Simulation summary

Calculations on monoclinic Ag2GaBSe2S2 in No. 5 with DD-r2SCANH yield a calculated band gap E_g of 2.6 eV. Calculations on trigonal CdSiTeO6 in No. 149 with LAK yield a calculated band gap E_g of 3.4 eV.